Calculated properties

## La4PSb2Te [P2/m]
r²SCAN+rVV10 results
reflectance (450 nm): 35 %
reflectance (550 nm): 34 %
reflectance (633 nm): 32 %
reflectance (650 nm): 33 %

## Mg5PdPt6 [Immm]
r2SCAN meta-GGA results
reflectance (450 nm): 57 %
reflectance (550 nm): 58 %
reflectance (633 nm): 60 %
reflectance (650 nm): 60 %

## AgBa2Pd4Sn3 [P-4m2]
r2SCAN meta-GGA results
reflectance (450 nm): 38 %
reflectance (550 nm): 49 %
reflectance (633 nm): 61 %
reflectance (650 nm): 62 %

## Nb4Rh5Ir [P-1]
r2SCAN meta-GGA results
reflectance (450 nm): 60 %
reflectance (550 nm): 60 %
reflectance (633 nm): 61 %
reflectance (650 nm): 61 %